First-principles data

tetragonal Fr2BaAm2O7 (I4/mmm) by r²SCAN => size of the spin moment per americium atom with spin-orbit interaction included 3.60 μB
tetragonal NiIr (P4/mmm) by r²SCAN => size of the spin moment per nickel atom with spin-orbit interaction included 0.37 μB
trigonal BiAlIrO6 (P-31c) by r²SCAN => size of the spin moment per iridium atom with spin-orbit interaction included 0.90 μB, size of the spin moment per oxygen atom with spin-orbit interaction included 0.13 μB
Tl2CdCoF6 (P2/m) by r2SCAN+U => size of the spin moment per cobalt atom with spin-orbit interaction included 2.63 μB
tetragonal Gd2Pt4ZnSi3 (P-4m2) by r²SCAN => size of the spin moment per gadolinium atom with spin-orbit interaction included 7.07 μB
orthorhombic Bi2NiSbO8 (Cmmm) by r2SCAN+U => size of the spin moment per nickel atom with spin-orbit interaction included 1.68 μB
hexagonal Sc4ZnC2Bi (P-6m2) by r²SCAN => size of the spin moment per zinc atom with spin-orbit interaction included 0.17 μB
cubic Fe2IrAl (F-43m) by r²SCAN => size of the spin moment per iridium atom with spin-orbit interaction included 0.39 μB, total spin magnetic moment with spin-orbit coupling 5.54 μB per formula unit
trigonal NaCeSnCl6 (P-31c) by r2SCAN+U => size of the spin moment per cerium atom with spin-orbit interaction included 0.98 μB, total spin magnetic moment with spin-orbit coupling 0.99 μB per formula unit
orthorhombic KBa2NpO5 (Immm) by r²SCAN => size of the spin moment per neptunium atom with spin-orbit interaction included 1.70 μB
monoclinic neptunium trisulfide (P21/m) by r2SCAN+rVV10 => size of the spin moment per neptunium atom with spin-orbit interaction included 2.80 μB, total spin magnetic moment with spin-orbit coupling 2.87 μB per formula unit
monoclinic SrCa3U2N6 (C2/m) by r²SCAN => size of the spin moment per uranium atom with spin-orbit interaction included 0.78 μB
monoclinic Sr2CePuN4 (P2/m) by r²SCAN => size of the spin moment per plutonium atom with spin-orbit interaction included 3.50 μB
monoclinic Li2MnUCl8 (P2/m) by r2SCAN+U+rVV10 => size of the spin moment per manganese atom with spin-orbit interaction included 4.44 μB, size of the spin moment per uranium atom with spin-orbit interaction included 1.75 μB
cubic Eu2GdUO6 (Fm-3m) by r2SCAN+U => size of the spin moment per europium atom with spin-orbit interaction included 6.90 μB, size of the spin moment per gadolinium atom with spin-orbit interaction included 6.78 μB, size of the spin moment per uranium atom with spin-orbit interaction included 0.80 μB, total spin magnetic moment with spin-orbit coupling 19.97 μB per formula unit
CoRuTe4 (P21/c) by r²SCAN => size of the spin moment per cobalt atom with spin-orbit interaction included 1.20 μB, total spin magnetic moment with spin-orbit coupling 0.99 μB per formula unit